First-principles data

Calculations on an Al atom (bonded to 3 O at 1.72 to 1.80 Å and 1 Al at 2.75 Å; 1.6 Å from the defect's centre; 0.4 Å into the amorphous Al2O3 from the interface) at an O vacancy (charge 0; 1.2 Å into the amorphous Al2O3 from the interface) in a stack of all-amorphous Al2O3-on-In3GaZn2O8 stack with PBEsol ΔSCF on HSE06 geometries (remark: atoms' shifts narrowly missed their lab check; one small model of the interface; the frozen core made Al's shifts 12% off in test molecules) yield an Al 2p binding energy shift relative to the average inside the defect-free amorphous Al2O3 of -1.00 eV, an initial-state (IS) core-level shift ΔE_IS of Al 2p, with the mean binding energy inside the defect-free amorphous Al2O3 taken as zero of -0.41 eV and a screening contribution to the Al 2p binding-energy shift with respect to the average inside the a-Al2O3 without the defect of -0.59 eV.

Calculations on AlI3(ads) on (Al,Ni)-terminated NiAl(110) with CO(ads) already present at 8.5 nm⁻² (surface cell area 0.94 nm²) with RPBE//rev-vdW-DF2 (remark: the same calculation in rev-vdW-DF2 missed its lab check on clean surfaces) yield an E_ads (negative if bound) of 0.41 eV.

With rev-vdW-DF2, we obtain for the band of the wag of NH2 bonded to Hf and Si (the 2nd highest in wavenumber of 3 such; one mode per cell) at the reacting site before the step N-H* + N-HfCl3* → (N)2HfCl2* + HCl (earlier: HfCl4 binds at N-H and loses Cl as HCl) on β-Si3N4(0001) functionalized with NH2 at 6.0/nm² and NH at 6.0/nm² (cell area 1.5 nm²) (remark: not checked against measurements) an integrated IR absorption intensity per cell, polarised along the surface normal of 25 km/mol.

With r2SCAN, we obtain for an O atom (bonded to 2 In and 2 Zn; 3.63 Å from the defect) at an O vacancy holding two H (charge +2; as one H on metal and a hydroxyl; the missing O was bonded to 4 In; nearest metals In at 1.9 Å, In at 2.4 Å, In at 2.5 Å, In at 2.9 Å and Zn at 3.5 Å) in a-InZnO (In:Zn = 2:1) (remark: such values missed their lab check; a learned potential made the glass) a ¹⁷O quadrupolar coupling constant C_Q of -1.38 MHz and an electric field gradient asymmetry parameter of 0.57.

Calculations on the reaction Si-N + CH3OH → Si-OCH3 + H-N of one molecule with one Si-N bond in amorphous Si2N2O network (one representative bond, d(Si–N) = 1.72 Å, forming ∠Si–N–Si = 118° and 128°, attacked Si bound to 4 N, leaving N to 3 Si) with PBE0-D3(BJ) on r²SCAN+rVV10 geometries (remark: the same calculation in r2SCAN+rVV10 missed its lab check on reaction energies; a learned potential made the glass; other bonds change too; the attacked bond doesn't fully break) yield an energy of the product minus that of the free molecule plus the empty glass of 1.75 eV.

With r²SCAN+rVV10//rev-vdW-DF2, we obtain for Si2H6 adsorbed on Mo(321) with an Cl precoverage of 7.2 nm⁻² (surface cell area 1.11 nm²) (remark: the same calculation in rev-vdW-DF2 missed its lab check on clean surfaces; the layer rearranges into a higher form than its reference, and a lower one may exist; an adsorbed state may be short-lived; it may split as it lands) an E_ads (negative if bound) of -1.23 eV and a shift in adsorption energy vs. the clean surface (positive if weaker) of 1.94 eV.

With harmonic transition-state theory on r²SCAN+rVV10//rev-vdW-DF2, we obtain for the reaction Ni(tmeda)Cl2* → Ni(tmeda)Cl* + Cl* on Ni/Si-terminated NiSi(111) precovered with 2.6 H per nm² (1.54 nm² cell, tmeda: tetramethylethylenediamine) (remark: the same calculation in rev-vdW-DF2 missed its lab check on clean surfaces' barriers; any barrier to entering the layer is left out; may be too fast, as any rise to the separated fragments isn't counted; may be bound too weakly, as this method favours another spin) a decadic logarithm of the reactive sticking coefficient at 300 °C in the absence of blocking by the layer of 0.0.

With HSE06-D3(BJ)//r²SCAN+rVV10, we obtain for the reaction PHC(CH3)3* → PH2* + CH2C(CH3)2(g) (β-hydride elimination; the group's β H atom goes to the P atom that bore the alkyl) at the two atoms of one dimer (Si-PHC(CH3)3 and Si-H) on 2×1-reconstructed Si(001), otherwise H-terminated (2.36 nm² surface cell) (remark: not checked against measurements) an E_rxn to fully separated products of 1.26 eV, an energy change of reaction up to the adsorbed products of 0.91 eV and a desorption energy of the gaseous product of 0.35 eV.

With r2SCAN, we obtain for interfacial Ni in the Mo(110)/Al2O3(0001) coincidence interface (alpha polymorph of Al2O3, Al-terminated) (preferred site, area per solute 0.77 nm², surface cell ratio 11:4, relative rotation 7.1°, residual Al2O3 strain 2.4% / -3.9%) (remark: an idealized interface, with no sites tried inside the Al2O3) a smallest Ni-O spacing around the Ni solute of 1.99 Å, a smallest Ni-Mo spacing around the Ni solute of 2.37 Å, a smallest Ni-Al spacing around the Ni solute of 2.37 Å, a Q_Bader(Ni solute) of -0.67 e and a volume of the Voronoi polyhedron around the Ni solute of 13.6 Å^3.

With r2SCAN, we obtain for a Ga atom (bonded to 4 O; 3.28 Å from the defect) at an O vacancy with one H 2.8 Å away (charge -1; as H on metal; the missing O was bonded to 2 Ga and 1 Zn; the metals nearest to the vacant site are Ga at 1.5 Å, Ga at 1.5 Å, Zn at 2.6 Å, Ga at 3.5 Å and Zn at 3.5 Å) in a-GaZnO (Ga:Zn = 2:1) (remark: such values missed their lab check; a learned potential made the glass; metals trap two of the electrons; the sign means little, as η is near 1) a C_Q(⁷¹Ga) of -20.2 MHz and an electric field gradient asymmetry parameter of 0.98.

Calculations on a copper-on-zinc substitution paired with an aluminum-on-zinc substitution in wurtzite zinc oxide (ground-state configuration in each charge state) with HSE06 (remark: its two charges lie on unlike sites or axes; not checked against measurements) yield a thermodynamic transition level ε(+1/0) relative to the valence band maximum at a hydrostatic volumetric strain of -1.5% of 2.324 eV, a thermodynamic transition level ε(+1/0) relative to the valence band maximum at a hydrostatic volumetric strain of +1.5% of 2.306 eV, an ε(+1/0) − E_VBM at -2% biaxial (001) strain of 2.243 eV, an ε(+1/0) − E_VBM at +2% biaxial (001) strain of 2.357 eV, an ε(+1/0) − E_VBM for the lowest-energy orientation under [100] uniaxial stress at -1% strain of 2.293 eV and an ε(+1/0) − E_VBM for the lowest-energy orientation under [100] uniaxial stress at +1% strain of 2.312 eV.

Calculations on the arsenic vacancy paired with a gallium antisite on the arsenic site in zinc-blende gallium arsenide (charge -1, atom: As with 4 Ga at 2.43 to 2.47 Å, 4.0 Å from the defect) with HSE06 ΔSCF on r²SCAN geometries (remark: such values missed their lab check; one k-point can split like atoms by about 0.3 eV) yield an As 3d XPS chemical shift relative to the defect-free host of -0.38 eV.

Calculations on an O atom (bonded to H and C, and to Al of the surface; donating an H bond to O) of intact adsorbed EtOH on OH-terminated α-Al2O3(0001) with terminal and bridging OH densities of 5.1 and 5.1 nm⁻², respectively (surface concentration Γ = 0.73 nm⁻²) with r²SCAN ΔSCF on r²SCAN+rVV10 geometries (remark: not checked against measurements; a bond of the surface opens) yield a core-level O 1s binding-energy shift relative to O bonded to H and C in gaseous EtOH of 1.18 eV, an initial-state part of the O 1s shift (relative to O bonded to H and C in gaseous EtOH) of 2.70 eV and a final-state (screening) part of the O 1s shift (relative to O bonded to H and C in gaseous EtOH) of -1.52 eV.

Calculations on O in a subsurface interstitial site of stepped Ru(10-15) (15 O* per cell, areal density 14.8 nm⁻², weakest-binding one moved to its minimum-energy site in the first 2.15 Å under the surface, other O* staying adsorbed) with r²SCAN+rVV10 on rescaled rev-vdW-DF2 geometries (remark: the same calculation in rev-vdW-DF2 missed its lab check on pure metals) yield an energy difference ΔE with respect to O at the surface adsorption site of 1.66 eV.

Calculations on Al_Si + H near the 4H-SiC/SiO2 interface (polar faces) (depth 5.9 Å in the 4H-SiC, SiO2 on Si-face (0001), interface 1) with HSE06 (remark: one site in one model; shallow levels aren't counted) yield an equilibrium defect charge for any Fermi-level position in the band gap of 4H-SiC of 0.00 e.

Calculations on a germanium-on-cadmium substitution in sphalerite-type cadmium telluride (ground-state configuration in each charge state) with HSE06 (remark: not checked against measurements) yield a change in defect formation energy at -1.5% volumetric strain under hydrostatic deformation, charge state +1, Fermi level at the VBM of 12 meV, a change in defect formation energy at +1.5% volumetric strain under hydrostatic deformation, charge state +1, Fermi level at the VBM of -12 meV, a strain-induced shift in formation energy under -2% in-plane biaxial strain on (001), q = +1, E_F = E_VBM of 64 meV, a strain-induced shift in formation energy under +2% in-plane biaxial strain on (001), q = +1, E_F = E_VBM of 76 meV, a formation energy relative to the unstrained crystal at -1% strain under [110] uniaxial stress, charge +1, Fermi energy at the valence band edge of 42 meV and a formation energy relative to the unstrained crystal at +1% strain under [110] uniaxial stress, charge +1, Fermi energy at the valence band edge of 19 meV.

With r²SCAN molecular dynamics, we obtain for the recoil ejection of ZnCl from the surface of amorphous InGaZnO4 slab, bare before 6.0 HCl per nm² were added (ZnCl launched outward along the surface normal with 4.814 eV, all its atoms moving at one velocity, 1 Zn-O and 2 Zn-Cl surface bonds, Zn 1.76 Å below the highest atom, 1.16 nm² cell at 0 K, single run) (remark: may be off, as the trajectory didn't conserve energy well; a learned potential made the glass) a ΔE_pot(t = 17.8 fs) of 0.51 eV, a ΔE_pot(t = 35.8 fs) of 1.08 eV, a ΔE_pot(t = 55.3 fs) of 1.57 eV, a ΔE_pot(t = 79.3 fs) of 2.01 eV, a ΔE_pot(t = 106.3 fs) of 2.31 eV and a ΔE_pot(t = 139.3 fs) of 2.42 eV.

With r2SCAN, we obtain for an O atom (bonded to 3 Ga; to 4 Ga without the defect; 2.95 Å from the defect) at an O vacancy (charge 0; the missing O was bonded to 3 Ga; nearest metals Ga at 1.5 Å, Ga at 1.8 Å, Ga at 2.4 Å, Ga at 2.9 Å and In at 3.6 Å) in a-InGaO (In:Ga = 1:5) (remark: not checked against measurements; a learned potential made the glass; with the core hole its sign may differ) an initial-state oxygen 1s core-electron binding energy minus its mean value in the film without defects of 0.49 eV and a defect-induced initial-state shift in the O 1s binding energy of the same atom of 0.14 eV.

With LAK on r²SCAN geometries, we obtain for Si-doped GaAlAs2 (P-4m2, 6.25% of Al sites substituted, 6.8×10²⁰ cm⁻³) (neutral dopants arranged periodically in an ordered alloy, fixed undoped r2SCAN cell, without spin-orbit interaction) (remark: the same calculation in HSE06 missed its lab check; the sampled k-points may miss some valleys) a shift of the absorption edge to higher energy in the dopant-free host with the same number of extra electrons in jellium of 0.248 eV, a m*_e,opt of the undoped host at matched carrier density with jellium compensation of 0.354 m₀ and a bare plasma frequency ω_p of the dopant-free host with equally many electrons in jellium of 1.63 eV.

Calculations on a Ga atom (with a share of the trapped electrons; neighbours O at 1.87, 1.99, 2.02 and 2.02 Å; nearest metal In at 2.96 Å; 1.79 Å from the defect) at an O vacancy (charge 0; the missing O was bonded to 3 In and 1 Ga; nearest metals Ga at 1.8 Å, In at 2.0 Å, In at 2.0 Å, In at 2.8 Å and In at 3.6 Å) in amorphous In-Ga oxide (In:Ga = 1:2) with LAK on r²SCAN geometries (remark: such values missed their lab check; a learned potential made the glass; the sign means little, as η is near 1) yield a C_Q(⁷¹Ga) of -8.9 MHz and an electric field gradient asymmetry parameter of 0.90.

Calculations on a surface As atom (bonded to 3 In, and to In of the adsorbate; 0.3 Å below the adsorbate-free surface's top heavy atom) beside the adsorbed product of the step InMe3 → InMe2* + Me* on clean InAs(110) (surface concentration Γ = 0.64 nm⁻²) with r²SCAN+rVV10 (remark: the product may have lower forms) yield an As-In bond length (min) of 2.62 Å, a length of the longest arsenic–indium bond of 2.76 Å and a r(As_surf–In_ads) of 2.61 Å.

Calculations on interstitial O in amorphous In-Ga oxide (In:Ga = 3:1) (at a site where it rests at charge 0 as a peroxide ion, with O bonded to In at 2.11 Å, In at 2.13 Å, and O bonded to In at 2.12 Å, Ga at 2.14 Å) with HISS (remark: a learned potential made the glass; not checked against measurements, and a related check on crystals missed; one site in one model; includes a lasting rearrangement of the glass) yield a (0/2-) level's depth below the conduction band minimum of 1.31 eV and a (0/2-) level relative to the valence band maximum of 1.87 eV.

Calculations on V_O near the SiO2/Si(001) interface, model 3 (0.9 Å into the Si from interface 1, total charge 0, reaction: Si-Si + H2 → Si-H + H-Si) with r2SCAN (remark: one path at one site in one model; only H's modes are counted; not checked against measurements) yield a forward-barrier shift from zero-point motion with hydrogen of -0.015 eV, a zero-point energy correction to the forward activation energy, with deuterium of -0.011 eV, a ZPVE correction to the reverse reaction barrier with H of -0.081 eV, a ΔZPE‡_rev (D) of -0.058 eV, a reaction ZPE change, products minus reactants, with ¹H of 0.066 eV and a reaction-energy shift from zero-point motion for ²H of 0.047 eV.

Calculations on O diffusion along the Ir(111)/N-terminated WC-type TaN(0001) coincidence interface (16:13 surface unit cells, twist angle 13.9°, in-plane strain in TaN of 2.7% and 2.7%) with PBEsol (remark: the same calculation in r2SCAN missed its lab check; an idealized interface; metastable, as the host can rebuild around the defect; some host atoms leave their sites in the lowest form) yield an interstitial O E_m ∥ [-101] of 1.84 eV and an interstitial O E_m ∥ [1-21] of 1.84 eV.

Calculations on a ruthenium-on-titanium substitution in tetragonal strontium titanate (total spin moment of 3 μB in the +1 charge state and 2 μB in the 0 charge state) with HSE06 (remark: depends on the cell's size; may include a distortion of the host itself) yield a mass-weighted atomic displacement between the relaxed +1 and 0 charge states of 1.46 amu^½ Å and a maximum atomic displacement between charge states +1 and 0 of 0.09 Å.

Calculations on the surface reaction TiF2* + H* → TiF* + HF* on an Si/Ti-terminated C54-TiSi2(131) slab in the a < b < c axis setting with harmonic transition-state theory on rev-vdW-DF2 (remark: this method missed its lab check on barriers) yield a log10(k_f/s⁻¹) at 200 °C, per site at unit coverages of -15.6, a log10(k_f/s⁻¹) at 300 °C, per site at unit coverages of -10.5, a log10(k_f/s⁻¹) at 400 °C, per site at unit coverages of -6.9 and a log10 of the backward rate constant in site⁻¹ s⁻¹ at 300 °C and unit coverages of 10.0.

Calculations on the reaction NH3 → NH2* + H* (dissociative adsorption) on W(110) clean surface (1.13 nm² surface cell) with rev-vdW-DF2//r²SCAN+rVV10 (remark: r2SCAN+rVV10 missed its lab check on barriers) yield an E_a from the adsorbed state of 0.87 eV, a relative energy of the transition state (zero = separated reactants) of -0.34 eV and a reverse activation energy of 1.72 eV.

Calculations on the first transition state in the aqueous cleavage of the In-O bond of In(OH)2(H2O)-OGa(OH)2(H2O) (a cluster model of an oxide of In, Ga, Zn or Sn, such as IGZO or ITO) by H3PO4 (3 further explicit waters, etchant at 1 mol/L, a path on which the metal first binds the new group; at this point: In-O forms) with ωB97M-V/SMD//B3LYP-D4 yield a bond order (Wiberg) of the nascent In–O bond of 0.19.

With HSE06//r²SCAN+rVV10, we obtain for the (100) surface of Si0.5Ge0.5, reconstructed p(2×2) with buckled dimers and initially bare, after adsorbing 3.3 O per square nanometre (1.23 nm² surface cell) (remark: a rebuilt layer, which a real surface needn't reach; one random arrangement of the alloy; r2SCAN+rVV10 missed its lab check on level shifts) an E_vac(modified) − E_vac(unmodified), each relative to the potential deep in the slab of 0.24 eV.

With r²SCAN + T-matrix and Boltzmann transport, we obtain for a cobalt-on-aluminum substitution in zinc-blende aluminum antimonide (q = -1, S = 3/2, without phonon–carrier scattering, n_def = 1×10²⁰ cm⁻³) (remark: this method missed its lab check on dopants that give free carriers; leaves out scattering by the defect's spin or reorientation) a mode-averaged phonon scattering rate at 0.5 THz due solely to defect-induced mass disorder of 0.0048 ns⁻¹, a mode-averaged phonon scattering rate at 1 THz due solely to defect-induced mass disorder of 0.11 ns⁻¹, a mode-averaged phonon scattering rate at 1.5 THz due solely to defect-induced mass disorder of 1.4 ns⁻¹, a mode-averaged phonon scattering rate at 2 THz due solely to defect-induced mass disorder of 6.1 ns⁻¹ and a mode-averaged phonon scattering rate at 3 THz due solely to defect-induced mass disorder of 4.1 ns⁻¹.

With r²SCAN+rVV10, we obtain for the reaction O-AlMe2* + MeNH2 → O-AlMe(NHMe)* + CH4 (co-reactant's ligand exchange; following O-H* + AlMe3 → O-AlMe2* + CH4; the grafted Al is bonded to one O and one OH of the surface) on α-cristobalite SiO2(101) surface with 4.9 single silanol groups/nm² (1.63 nm² supercell) (remark: not checked against measurements) a reaction energy from separated reactants to separated products at the most favorable site found of -1.27 eV and a net energy change for adsorption plus surface reaction, starting from separated reactants and excluding product desorption of -0.58 eV.

Calculations on a bilayer of GaSe-type GaInTe2 (Te-In-Ga-Te from the bottom) on GaSe-type GaInTe2 (Te-Ga-In-Te from the bottom) in AbbA BaaB stacking (site order: bottom to top, uppercase = anion) with rev-vdW-DF2 with spin-orbit coupling (remark: not checked against measurements) yield a valence band maximum at 0.18 of the way from Γ to M relative to the upper vacuum level of -5.041 eV, a layer 1 character of the valence-band maximum (bottom layer = 1) of 50 %, a layer 2 character of the valence-band maximum (bottom layer = 1) of 50 %, an E_C(Γ) − E_vac,top of -4.324 eV, a layer-resolved CBM weight (layer 1, numbered bottom to top) of 50 % and a layer-resolved CBM weight (layer 2, numbered bottom to top) of 50 %.